DFT results

1. diamond (carbon), Pt substitutional, charge -2, spin 1, about C3v symmetry, nucleus: C with 4 C at 1.51 to 1.56 Å, 3.86 Å from the atom with the most spin, mean of 3 alike: r²SCAN on HSE06 geometries (remark: the ground state is unsure; in a test radical the isotropic part was over 25% off the all-electron value) isotropic HFCC for ¹³C 8.27 MHz, dipolar ¹³C hyperfine coupling constant T (A∥ = a_iso + 2T) 0.70 MHz
2. 4H-silicon carbide, complex formed by Si-site vanadium and Si-site Be, 4H polytype, charge -2, spin 1/2, on the hexagonal site of Si and the quasi-cubic site of Si, about Cs symmetry, nucleus: C with 2 Si at 1.83 Å, 1 V at 1.85 Å and 1 Be at 1.96 Å, 1.85 Å from the atom with the most spin: r²SCAN on HSE06 geometries (remark: in a test radical the isotropic part was over 25% off the all-electron value) isotropic HFCC for ¹³C -25.6 MHz, dipolar ¹³C hyperfine coupling constant T (A∥ = a_iso + 2T) -3.71 MHz